Calculated properties

crystal  space group  functional  result
ordered Hf$_{0.25}$Zr$_{0.25}$Ti$_{0.5}$N  P2/m  r2SCAN  per-atom electron population of the occupied Hf(5d) states 2.3; band center ε_5d − E$_F$ of occupied Hf states -4.96 eV; per-atom electron population of the occupied Zr(4d) states 2.4; band center ε_4d − E$_F$ of occupied Zr states -4.59 eV; per-atom electron population of the occupied Ti(3d) states 2.5; band center ε_3d − E$_F$ of occupied Ti states -3.67 eV
MgInSn  I4mm  r2SCAN  per-atom electron population of the occupied In(5s) states 1.5; band center ε_5s − E$_F$ of occupied In states -4.84 eV; per-atom electron population of the occupied In(5p) states 2.1; band center ε_5p − E$_F$ of occupied In states -3.43 eV; per-atom electron population of the occupied Sn(5s) states 1.7; band center ε_5s − E$_F$ of occupied Sn states -6.75 eV
Ba$_2$Ga$_3$Bi$_2$  C2/m  r²SCAN+rVV10  per-atom electron population of the occupied Ba(5p) states 6.0; band center ε_5p − E$_F$ of occupied Ba states -14.21 eV; per-atom electron population of the occupied Ga(4s) states 1.3; band center ε_4s − E$_F$ of occupied Ga states -6.49 eV; per-atom electron population of the occupied Ga(4p) states 2.3; per-atom electron population of the occupied Bi(6s) states 1.7
Ca$_3$In$_2$Ge$_4$  C2/m  r2SCAN  per-atom electron population of the occupied Ge(4p) states 3.4; band center ε_4p − E$_F$ of occupied Ge states -2.71 eV
MgIn$_2$Sn$_5$  Imm2  r2SCAN  per-atom electron population of the occupied In(5s) states 1.4; band center ε_5s − E$_F$ of occupied In states -4.56 eV; per-atom electron population of the occupied In(5p) states 1.8; band center ε_5p − E$_F$ of occupied In states -4.24 eV; per-atom electron population of the occupied Sn(5s) states 1.7; band center ε_5s − E$_F$ of occupied Sn states -6.60 eV
Y$_2$AuZn$_5$  Cmcm  r2SCAN  per-atom electron population of the occupied Y(4d) states 2.5; band center ε_4d − E$_F$ of occupied Y states -2.22 eV; per-atom electron population of the occupied Au(5d) states 9.6; band center ε_5d − E$_F$ of occupied Au states -5.00 eV; per-atom electron population of the occupied Zn(3d) states 10; band center ε_3d − E$_F$ of occupied Zn states -7.48 eV
LiPaF$_6$  R$\bar{3}$  r2SCAN  per-atom electron population of the occupied Pa(6d) states 1.3; mean energy of the filled protactinium 6d states measured from the valence band edge -2.35 eV; per-atom electron population of the occupied Pa(5f) states 1.3; mean energy of the filled protactinium 5f states measured from the valence band edge -1.42 eV; per-atom electron population of the occupied F(2p) states 5.4; mean energy of the filled fluorine 2p states measured from the valence band edge -1.42 eV
Sc7Zr2  P-31m  r2SCAN  per-atom electron population of the occupied Sc(3d) states 1.8; band center ε_3d − E$_F$ of occupied Sc states -0.95 eV; per-atom electron population of the occupied Zr(4d) states 3.3; band center ε_4d − E$_F$ of occupied Zr states -1.13 eV
RbF·H$_2$O  Pnma  r2SCAN  per-atom electron population of the occupied F(2p) states 5.8; mean energy of the filled fluorine 2p states measured from the valence band edge -0.82 eV
Cs2ScV3F12  R-3m  r²SCAN+U  per-atom electron population of the occupied Cs(5p) states 6.0; band center ε_5p − E$_F$ of occupied Cs states -9.70 eV; per-atom electron population of the occupied Sc(3d) states 1.0; band center ε_3d − E$_F$ of occupied Sc states -7.49 eV; per-atom electron population of the occupied V(3d) states 3.2; band center ε_3d − E$_F$ of occupied V states -1.88 eV
Ag5AlCl8  I-4m2  r²SCAN+rVV10  per-atom electron population of the occupied Ag(4d) states 9.9; mean energy of the filled silver 4d states measured from the valence band edge -2.54 eV; per-atom electron population of the occupied Al(3p) states 1.5; per-atom electron population of the occupied Cl(3p) states 5.5; mean energy of the filled chlorine 3p states measured from the valence band edge -3.42 eV
Mg$_3$TiPd$_2$  Fd$\bar{3}$m  r2SCAN  per-atom electron population of the occupied Ti(3d) states 3.0; band center ε_3d − E$_F$ of occupied Ti states -1.95 eV; per-atom electron population of the occupied Pd(4d) states 9.4; band center ε_4d − E$_F$ of occupied Pd states -3.64 eV
C$_6$H$_8$N$_2$O$_4$  P2$_1$/c  r²SCAN+rVV10  per-atom electron population of the occupied C(2p) states 2.5; mean energy of the filled carbon 2p states measured from the valence band edge -5.16 eV; per-atom electron population of the occupied H(1s) states 0.7; mean energy of the filled hydrogen 1s states measured from the valence band edge -5.94 eV; per-atom electron population of the occupied O(2p) states 4.7; mean energy of the filled oxygen 2p states measured from the valence band edge -3.19 eV
Y2AuAl2  C2/m  r2SCAN  per-atom electron population of the occupied Y(4d) states 2.0; band center ε_4d − E$_F$ of occupied Y states -1.85 eV; per-atom electron population of the occupied Au(5d) states 9.5; band center ε_5d − E$_F$ of occupied Au states -5.32 eV; per-atom electron population of the occupied Al(3p) states 2.5; band center ε_3p − E$_F$ of occupied Al states -2.14 eV
Co$_2$NiGa$_8$  Cmmm  r2SCAN  per-atom electron population of the occupied Ga(4p) states 2.1; band center ε_4p − E$_F$ of occupied Ga states -4.04 eV
C$_5$H$_5$CoN$_5$O$_3$  P$\bar{1}$  r²SCAN+rVV10  per-atom electron population of the occupied Co(3d) states 7.2; mean energy of the filled cobalt 3d states measured from the valence band edge -2.07 eV; per-atom electron population of the occupied C(2p) states 2.2; mean energy of the filled carbon 2p states measured from the valence band edge -6.43 eV; per-atom electron population of the occupied O(2p) states 4.8; mean energy of the filled oxygen 2p states measured from the valence band edge -4.81 eV
CaLaCoO$_4$  I4mm  r²SCAN+U  per-atom electron population of the occupied La(5d) states 1.2; mean energy of the filled lanthanum 5d states measured from the valence band edge -2.71 eV; per-atom electron population of the occupied La(4f) states 0.2; mean energy of the filled lanthanum 4f states measured from the valence band edge -1.81 eV; per-atom electron population of the occupied Co(3d) states 7.1; mean energy of the filled cobalt 3d states measured from the valence band edge -2.38 eV
BaYMg$_{17}$  R3m  r2SCAN  per-atom electron population of the occupied Ba(5p) states 6.0; band center ε_5p − E$_F$ of occupied Ba states -13.69 eV; per-atom electron population of the occupied Y(4d) states 2.7; band center ε_4d − E$_F$ of occupied Y states -1.06 eV
ilmenite-type potassium metaantimonate  -  r2SCAN  per-atom electron population of the occupied O(2p) states 5.1; mean energy of the filled oxygen 2p states measured from the valence band edge -1.52 eV
BaCuZnSi$_2$  I$\bar{4}$m2  r2SCAN  per-atom electron population of the occupied Ba(5p) states 6.0; band center ε_5p − E$_F$ of occupied Ba states -12.98 eV; per-atom electron population of the occupied Cu(3d) states 9.7; band center ε_3d − E$_F$ of occupied Cu states -3.00 eV; per-atom electron population of the occupied Zn(3d) states 10; band center ε_3d − E$_F$ of occupied Zn states -7.48 eV
Ti$_6$Co$_2$Pt  Immm  r2SCAN  per-atom electron population of the occupied Ti(3d) states 2.9; band center ε_3d − E$_F$ of occupied Ti states -1.72 eV; per-atom electron population of the occupied Co(3d) states 7.9; band center ε_3d − E$_F$ of occupied Co states -2.32 eV; per-atom electron population of the occupied Pt(5d) states 8.8; band center ε_5d − E$_F$ of occupied Pt states -4.48 eV
ordered Hf$_{1.5}$Ti$_{0.5}$Sb  Immm  r2SCAN  per-atom electron population of the occupied Sb(5p) states 3.6; band center ε_5p − E$_F$ of occupied Sb states -4.19 eV
Ta$_2$NbTe$_6$  C2/m  r²SCAN+rVV10  per-atom electron population of the occupied Ta(5d) states 4.1; band center ε_5d − E$_F$ of occupied Ta states -2.55 eV; per-atom electron population of the occupied Nb(4d) states 4.4; band center ε_4d − E$_F$ of occupied Nb states -2.21 eV; per-atom electron population of the occupied Te(5s) states 1.8; band center ε_5s − E$_F$ of occupied Te states -11.33 eV
Tutton salt Tl$_2$Cu(SO$_4$)$_2$·6H$_2$O  -  r²SCAN+U  per-atom electron population of the occupied H(1s) states 0.4; mean energy of the filled hydrogen 1s states measured from the valence band edge -7.22 eV; per-atom electron population of the occupied S(3p) states 1.2; mean energy of the filled sulfur 3p states measured from the valence band edge -5.99 eV; per-atom electron population of the occupied O(2p) states 4.9; mean energy of the filled oxygen 2p states measured from the valence band edge -3.38 eV